Within r2SCAN+rVV10 with HSE06 band edges, PbCl2(001) (Pnma) deposited on GeSe(100) (Pnma) is found to have a band offset VBM(PbCl2) − VBM(GeSe) of -2.35 eV.
Within HSE06 + SOC, AlP0.0625Sb0.9375/CdS0.4375Se0.5625 on GaSb(110) is found to have a band offset VBM(AlP0.0625Sb0.9375) − VBM(CdS0.4375Se0.5625) of 1.327 eV, a calculated band gap of AlP0.0625Sb0.9375 of 1.468 eV and a calculated band gap of CdS0.4375Se0.5625 of 1.520 eV.
Within r2SCAN, amorphous La0.9Hf0.1O1.55 on Si (remark: a learned potential made the glass; this method failed its lab check) is found to have a volumetric mass density of the gate dielectric of 6.406 g cm⁻³ and an insulator ε_∞ of 4.188.
P63/mmc MoSe2(0001) on Fm-3m BaSe(100) was studied in r2SCAN+rVV10, where its work of interfacial separation equals 0.37 J m-2, its shortest interfacial contact distance equals 3.51 Å and its interfacial dipole energy equals 0.37 eV.
ThGe(100) (Fm-3m)/Nb3Si2(100) (P4/mbm) was studied in r2SCAN+rVV10, where its work of interfacial separation equals 2.69 J m-2, its shortest interfacial contact distance equals 2.46 Å and its CPD equals 0.53 eV.
Within HSE06 + SOC, the interface of AlAs1−xPx (x = 0.625) with AlP, coherently strained to (001)-oriented AlAs0.375P0.625 is found to have a band offset CBM(AlP) − CBM(AlAs0.375P0.625) of -0.166 eV, a band offset VBM(AlAs0.375P0.625) − VBM(AlP) of 0.192 eV, a calculated band gap of AlAs0.375P0.625 of 2.078 eV and a calculated band gap of AlP of 2.103 eV.
Within r2SCAN+rVV10, Fm-3m NiO(100) on F-43m CdSe(100) is found to have a work of interfacial separation of 0.88 J m-2, a shortest interfacial contact distance of 2.27 Å and an interfacial dipole energy of -0.15 eV.
PbHf0.75Sn0.25O3/BiIn0.25Lu0.75O3 on SrSnO3(001) was studied in a dielectric-dependent hybrid + SOC (remark: this method failed a lab check: barrier for electrons), where its band offset CBM(BiIn0.25Lu0.75O3) − CBM(PbHf0.75Sn0.25O3) equals 0.784 eV.